Compound & Space group & System & Method & Electron work function [eV] \\
\hline
CrZn4 & - & (110) film, about 13 Å thick ({210} on the underlying cubic axes), with Cu for the outermost Zn & hybrid DFT (HSE06) & 4.40 \\
SrZnSn$_2$(010) slab & No. 11 & slab thickness = 11.3 Å & r2SCAN+SOC & 3.92 \\